Simulation summary

formula; symmetry; case; functional; remark; result
barium copper silicide BaCuSi; P2_13; V_Si⁰ defect, supercell of 24 atoms; PBEsol; -; density of states within about 0.4 eV of the Fermi level 0.518 states/eV per atom
hexagonal ZrO; -; Pt_Zr defect (3-fold site), x_Pt = 11.1%; r²SCAN; -; density of states within about 0.4 eV of the Fermi level 0.209 states/eV per atom
TaNbWVS8; Pmm2; -; HSE06+D3(BJ); -; "density of states within about 0.4 eV of the Fermi level 0.135 states/eV per atom; largest spin moment on one atom 1.486 μB"
YAsO; Cm; F_O defect, substituted fraction x = 1/10; r²SCAN; doubtful; density of states within about 0.4 eV of the Fermi level 0.132 states/eV per atom
Magnéli phase Ti5O9; -; Zr_Ti defect (site 6 of 6), substituted fraction x = 1/10; r²SCAN; -; "density of states within about 0.4 eV of the Fermi level 0.397 states/eV per atom; spin polarisation near the Fermi level 67.37 %; net spin moment of the cell 3.997 μB; largest spin moment on one atom 0.358 μB"
tantalum niobium carbide Ta4Nb2C3; P3m1; -; HSE06; -; density of states within about 0.4 eV of the Fermi level 0.222 states/eV per atom
Tl2PdCuF6; I4/mmm; neutral F interstitial, 30-atom cell; mBEEF; doubtful: the average over energy may be far from the value at the Fermi level itself, and can even change the other way; density of states within about 0.4 eV of the Fermi level 0.283 states/eV per atom
niobium tungsten carbide Nb5WC3; P3m1; Mo_W defect, substituted fraction x = 1/4; PBEsol; -; density of states within about 0.4 eV of the Fermi level 0.454 states/eV per atom
CoAg; P-3m1; -; r²SCAN; -; "density of states within about 0.4 eV of the Fermi level 0.611 states/eV per atom; spin polarisation near the Fermi level -58.01 %; largest spin moment on one atom 2.019 μB"
Pt2ZnAu intermetallic; C2/c; -; r2SCAN+SOC; -; "density of states within about 0.4 eV of the Fermi level 0.456 states/eV per atom; energy of mixing from PtZn and PtAu in the Pmmn structure -11.77 meV/atom"
Nb4WSi3; I4/mcm; -; HISS; -; density of states within about 0.4 eV of the Fermi level 0.431 states/eV per atom
ZrCo4Cu; F-43m; -; optB86b-vdW; -; "density of states within about 0.4 eV of the Fermi level 1.242 states/eV per atom; spin polarisation near the Fermi level -57.93 %; largest spin moment on one atom 1.189 μB"
Ni4AuIn intermetallic; F-43m; Sn_Au defect, substituted fraction x = 1/4; PBEsol; "not the ground state; doubtful"; density of states within about 0.4 eV of the Fermi level 1.076 states/eV per atom
TiSn2TaSe8; C2/m; -; rVV10; -; density of states within about 0.4 eV of the Fermi level 0.391 states/eV per atom
titanium aluminum tin carbide Ti6AlSnC2; Fm-3m; -; SCAN; -; density of states within about 0.4 eV of the Fermi level 0.854 states/eV per atom
Ti2InN; P63/mmc; Sn substituting for In, 1 in 8; r2SCAN+SOC; -; density of states within about 0.4 eV of the Fermi level 0.518 states/eV per atom